First-principles data

Crystal; Symmetry; System; Functional; Result; lab value
MnFe₂Ni₉; Cmmm; -1.5% biaxial strain in the (100) plane; PBEsol; "lattice parameter a 5.001 Å; lattice parameter b 14.61 Å; cell parameter along the c axis 3.445 Å; density 9.167 g/cm3; mean distance to the closest neighbouring atom 2.425 Å; smallest first-neighbour distance of nickel 2.421 Å"; -
W₂Se₃Te; P3m1; +2% biaxial strain in the (0001) plane; rev-vdW-DF2; "lattice parameter a 3.426 Å; cell parameter along the c axis 13.23 Å; density 9.042 g/cm3; mean distance to the closest neighbouring atom 2.595 Å; smallest first-neighbour distance of tellurium 2.727 Å; maximum first-shell Te–neighbour separation r_max 2.727 Å"; -
YbReMnSb₂; P3m1; at 1 GPa; PBE; "lattice parameter a 3.953 Å; cell parameter along the c axis 8.410 Å; density 9.596 g/cm3; mean distance to the closest neighbouring atom 2.727 Å; smallest first-neighbour distance of antimony 2.648 Å; maximum first-shell Sb–neighbour separation r_max 2.733 Å"; -
Fe₆CdSb₄; P6̄m2; -; PBE; "lattice parameter a 7.321 Å; cell parameter along the c axis 4.236 Å"; -
NbMoCu₆; P6̄m2; at 2 GPa; r2SCAN; "lattice parameter a 5.359 Å; cell parameter along the c axis 4.128 Å; density 9.221 g/cm3; mean distance to the closest neighbouring atom 2.563 Å; smallest first-neighbour distance of niobium 2.627 Å; maximum first-shell Nb–neighbour separation r_max 2.680 Å"; -
AgCu₂Al; R3m; at 1.5 GPa; r2SCAN; "lattice parameter a 4.235 Å; cell parameter along the c axis 20.86 Å; density 8.053 g/cm3; mean distance to the closest neighbouring atom 2.527 Å; smallest first-neighbour distance of copper 2.425 Å; maximum first-shell Cu–neighbour separation r_max 3.113 Å"; -
Au₃Ag₄In₅; P3m1; -0.5% biaxial strain in the (0001) plane; PBE+D3(BJ); "lattice parameter a 3.071 Å; cell parameter along the c axis 29.62 Å; density 10.96 g/cm3; mean distance to the closest neighbouring atom 2.928 Å; smallest first-neighbour distance of silver 2.834 Å; maximum first-shell Ag–neighbour separation r_max 3.071 Å"; -
GeSiO₄; P2₁; -; PBEsol; "lattice parameter a 4.994 Å; lattice parameter b 5.033 Å; cell parameter along the c axis 7.034 Å; density 3.094 g/cm3; mean distance to the closest neighbouring atom 1.665 Å; lattice parameter β (conventional cell) 90.23 degrees"; -
Cu₂MgSnS₄ (copper magnesium tin sulfide); P3̄m1; -; PBE; "lattice parameter a 3.922 Å; cell parameter along the c axis 14.00 Å; density 3.547 g/cm3; mean distance to the closest neighbouring atom 2.248 Å; smallest first-neighbour distance of tin 2.692 Å; maximum first-shell Sn–neighbour separation r_max 2.692 Å"; -
Co₃NiSi₈; Cmmm; -2% uniaxial strain along [010]; PBEsol; "lattice parameter a 7.575 Å; lattice parameter b 10.44 Å; cell parameter along the c axis 3.792 Å; density 5.096 g/cm3; mean distance to the closest neighbouring atom 2.290 Å; smallest first-neighbour distance of cobalt 2.284 Å"; -
Sc₂In₃AlN₆; Pm; -2% uniaxial strain along [100]; r2SCAN; "lattice parameter a 5.409 Å; lattice parameter b 3.229 Å; cell parameter along the c axis 7.875 Å; density 6.584 g/cm3; mean distance to the closest neighbouring atom 2.192 Å; smallest first-neighbour distance of nitrogen 2.110 Å"; -
ScTaO₄ (scandium tantalate); Cmc2₁; at 5 GPa; r2SCAN; "lattice parameter a 3.719 Å; lattice parameter b 15.25 Å; cell parameter along the c axis 5.152 Å; density 6.590 g/cm3; mean distance to the closest neighbouring atom 1.943 Å; smallest first-neighbour distance of scandium 2.053 Å"; -
Si2GeSn; P-4m2; -1.2% biaxial strain in the (001) plane; LDA; "lattice parameter a 3.999 Å; cell parameter along the c axis 5.806 Å; density 4.427 g/cm3; mean distance to the closest neighbouring atom 2.440 Å; smallest first-neighbour distance of tin 2.536 Å; maximum first-shell Sn–neighbour separation r_max 2.536 Å"; -
α-nickel(II) sulfide; P6₃/mmc; +2.4% biaxial strain in the (11-20) plane; PBEsol; "lattice parameter a 3.442 Å; cell parameter along the c axis 5.200 Å; density 5.814 g/cm3; mean distance to the closest neighbouring atom 2.329 Å; smallest first-neighbour distance of sulfur 2.329 Å; maximum first-shell S–neighbour separation r_max 2.397 Å"; "unstrained NiS (NiAs type, P63/mmc): density 5.5 g/cm³; unstrained NiS (β, B8, P63/mmc): a = 3.42, c = 5.3 Å"
Ta₃NbO₁₀; Pm; +0.5% uniaxial strain along [010]; PBE; "lattice parameter a 3.865 Å; lattice parameter b 3.906 Å; cell parameter along the c axis 13.15 Å; density 6.655 g/cm3; mean distance to the closest neighbouring atom 1.945 Å; smallest first-neighbour distance of niobium 1.894 Å"; -
WMoSe₄; -; 2D sheet; LDA; "lattice parameter a 3.252 Å; lattice parameter b 5.633 Å; mean distance to the closest neighbouring atom 2.508 Å; vertical distance between the top and bottom atoms 3.330 Å; smallest first-neighbour distance of tungsten 2.508 Å; maximum first-shell W–neighbour separation r_max 2.512 Å"; -